According to DFT-HSE06, a C atom occupying an O lattice site in ferroelectric orthorhombic HfO2 (O site, CN = 4 (Hf), d_avg = 2.18 Å, M = 0 μB (q = +2), 1 μB (q = +1), metastable at q = +1) (remark: it has rearranged away from the named sites) has a trap level Et − Ev (2+/+) of 4.51 eV and a trap depth Ec − Et (2+/+) of 1.58 eV. At the DD-r2SCAN level, a complex of interstitial H and a Cl atom occupying a C lattice site in 4H-CSi (C_k site, net magnetic moment 0 μB when the charge is +2 and 1 μB when it is +1) (remark: such barriers missed their lab check, and real ones can be far lower) shows a hole capture barrier from Marcus theory (initial charge state +1) of 1.21 eV. At the DFT-PBEsol level, the band of the bend of OH bonded to Hf and Si (mixed with the Si-O stretch of O bonded to Hf and Si; 2 modes per cell) at the reacting site after the step O-HfBr3* + NH3 → O-HfBr2(NH2)* + HBr (earlier: HfBr4 binds at O-H and loses Br as HBr) on low-cristobalite SiO2(101) (single-silanol coverage: 4.9 nm⁻²) (computational cell 1.6 nm² in area) (remark: such values missed their lab check in r2SCAN+rVV10; another conformer than in r2SCAN+rVV10; the product may have lower forms) shows an intensity-weighted ⟨ν̃_harm⟩ of 1005 cm-1. At the rev-vdW-DF2 level, the band of the scissor of NH2 bonded to Si (2 modes per cell) at the reacting site before the step N-H* + SiMe3(NMe2) → N-SiMe3* + HNMe2 on β-Si3N4(10-10) with 4.5 NH2/nm² and 4.5 NH/nm² (computational cell 1.3 nm² in area) (remark: not checked against measurements) shows an IR intensity per cell from the dynamic dipole normal to the surface of 35 km/mol.